First-principles data

r2SCAN, with independent particles gives Sm$_{3}$Co$_{6}$Sn$_{5}$ intermetallic (Immm) a film extinction coefficient at 193 nm of 2.34 and a real part of the film's complex refractive index at 193 nm of 1.57. Meep, on r2SCAN predicts that Mg$_{6}$Rh$_{5}$ intermetallic (I4/mmm) has an extinction ratio of the wire grid at 193 nm of 7.7 dB and a wire-grid transmission for the passed polarisation at 193 nm of 21 %. HSE06, on the structure from r2SCAN, of the electrons alone, at long wavelengths predicts that MgZn$_{3}$O$_{4}$ (magnesium zinc oxide) (Cm) has a HSE06 refractive index of 1.863 and an optical birefringence from the HSE06 hybrid functional of 0.016. r2SCAN+U gives Co$_{3}$V$_{2}$O$_{8}$ (cobalt vanadium oxide) (Cmce) a shear modulus G of 60 GPa and a Young's modulus (Y) of 156 GPa. LDA against the same mixture relaxed again gives GaNb4Se8 (F-43m) (compare: mixture) a LDA energy relative to the mixture of competing phases of 18 meV per atom. r2SCAN+rVV10 gives LaTh3Sb4 (Cmmm) a ΔH$_{f}$ of -1.2 eV atom⁻¹. r2SCAN+U predicts that CuCr$_{2}$O$_{4}$ (copper chromium oxide) (I4$_{1}$/amd) has a shear modulus G of 83 GPa and a Young's modulus (Y) of 216 GPa. r²SCAN gives Zr$_{4}$TiSiSb$_{2}$ (I4/mcm) a V/N of 20 A^3/atom.